cubic RhAl (rhodium aluminide) (space group Pm$\bar{3}$m, No. 221), Zr diffusing by the vacancy mechanism, substituting for Al, as a complex with a vacant Al site by optB86b-vdW on r²SCAN geometries (remark: not checked against measurements) => vacancy–solute binding energy, positive for attraction 0.13 eV
interstitial H near the interface of amorphous Al2O3 on monolayer WSe2, 0.4 Å into the monolayer WSe2 from interface 2, bonded to 1 O at charge +1, bonded to 1 Al at charge -1 by HSE06+D3(BJ) (remark: one site in one model; its depth differs with its charge) => total spin magnetization in charge state +1 0.00 μB, nearest-neighbour distance of the H atom (H–O), q = +1 0.964 Å, intrinsic atomic orbital (IAO) partial charge of H in charge state +1 0.41 e
sapphire (alumina), vacancy–F complex (Va$_{O}$–F$_{O}$), total magnetic moment 1 μB for q = +2 and 0 μB for q = +1 by r2SCAN (remark: the pair isn't bound at some charges; such values missed their lab check) => reorganization energy in charge state +2, from the optimized geometry of charge state +1 1.64 eV, Huang-Rhys parameter for charge state +2, from the relaxed geometry of charge state +1 27, effective phonon frequency ħΩ for charge state +2 in the +2/+1 configuration coordinate diagram 54 meV, reorganization energy in charge state +1, from the optimized geometry of charge state +2 1.59 eV, Huang-Rhys parameter for charge state +1, from the relaxed geometry of charge state +2 26, effective phonon frequency ħΩ for charge state +1 in the +2/+1 configuration coordinate diagram 53 meV
S-substituted BP (F-43m, P-site dopant fraction 3.12%, dopant concentration 1.3×10²¹ cm⁻³), periodic dopants in the neutral charge state, lattice vectors of the r2SCAN-relaxed undoped host, spin-orbit effects omitted by TASK on r²SCAN geometries (remark: the same calculation in HSE06 missed its lab check) => calculated Δ(E$_C$ − E$_V$) on doping for the host-like band edges -0.008 eV
amorphous SiO$_2$ surface with 1.4 free OH/nm², etch step (*O)2SiF2 + HCl(g) → (*O)SiClF2 + *OH (HCl breaking the Si-O back bond; once the site has reacted with 1 HF), Si site, starting coordination 2 F (1.58, 1.58 Å) + 2 O (1.59, 1.61 Å), rupture of the 1.59 Å bond, lateral cell area 1.45 nm² by r²SCAN+rVV10 (remark: one patch of a glass that a learned potential made; one site of one small amorphous model; the surface is metastable, as it has a lower form) => highest occupied level of the slab relative to the vacuum level before reaction -8.19 eV, pre-reaction lowest unoccupied energy level of the slab with respect to vacuum -2.19 eV, outward supercell dipole with surface-bound products minus that of the starting surface -0.03 e Å
an O vacancy near the interface of SiO2 on GaN(1-100), 4.5 Å into the amorphous SiO2 from interface 1, at a site bonded to 2 Si, Fermi level at the VBM of GaN, against O2 molecules by HSE06 (remark: one site in one model; not checked against measurements) => E$_{form}$(q = +1) 4.99 eV, E$_{form}$(q = 0) 5.36 eV
the aqueous cleavage of the Si-N bond of SiF3-NHSiH3 (a cluster model of silicon nitride) by water (helped by H2SO4), 3 further explicit waters, etchant at 1 mol/L, its parts already together, associative path by ωB97M-V/SMD//B3LYP-D4 (remark: this method missed its lab check; no saddle was found, so a constrained structure stands in for it) => TS1 electronic energy relative to infinitely separated reactants (Si-O bond forming, H transferring) -27.4 kJ/mol, electronic energy of the fifth transition state (Si–N bond breaking) relative to the isolated reactants -38.3 kJ/mol
Zn2SnO4 (P4122) with W on 3.12% of the Zn sites (7.7×10²⁰ cm⁻³), periodic array of neutral dopants, site beside 6 O, at the undoped r2SCAN lattice, site symmetry 2, no spin-orbit coupling by TASK on r²SCAN geometries (remark: the same calculation in HSE06 missed its lab check) => E$_F$ − E$_V$ 3.755 eV, upward shift of the absorption onset energy 0.852 eV, electron optical effective mass 0.423 m0, bare plasma energy 1.59 eV
gaseous SnF4(OMe2), name: (dimethyl ether)tetrafluorotin by binary-encounter-Bethe (BEB) theory on G0W0 levels//ωB97X-D3(BJ) (remark: not checked against measurements) => total EI cross section (200 eV) 12.9 Å², total EI cross section (500 eV) 8.22 Å², total EI cross section (1000 eV) 5.15 Å²
cubic Y2O3 (space group Ia-3), N on O's site, net spin 1 μB at charge +4 and 2 μB at charge +3, in a metastable form at charge +3 by DD-r²SCAN (remark: it has rearranged away from the named sites; one charge is never the lowest (negative U); such values missed their lab check) => vertical luminescence energy for conduction-band electron capture, initial defect charge +4 2.20 eV, vertical photoionization energy for electron emission from charge state +3 4.42 eV
β-silicon nitride, interstitial Rh atom, charge -2, spin 1/2, about C3h symmetry, nucleus: Si with 4 N at 1.73 to 1.75 Å, 3.08 Å from the atom with the most spin, mean of 6 alike by HSE06 (remark: this charge is never the stable one) => integrated spin magnetization in the atom's Voronoi volume 0.004 electrons
an O vacancy near the interface of HfO2/SiO2 on Si(110), 0.5 Å into the amorphous SiO2 from interface 1, the upper (110) face of Si against SiO2, total charge 0, reaction: Si-Si + H2O → Si-OH + H-Si by r²SCAN+rVV10 + transition-state theory with a kT/h prefactor (remark: one path at one site in one model; more than one step, with one saddle converged; not checked against measurements) => log10 of the ZPE-corrected forward rate constant in s⁻¹ at 125 °C -22.8, log10 of the ZPE-corrected forward rate constant in s⁻¹ at 400 °C -8.0, log10 of the ZPE-corrected reverse rate constant in s⁻¹ at 125 °C -32.3, log10 of the ZPE-corrected reverse rate constant in s⁻¹ at 400 °C -13.6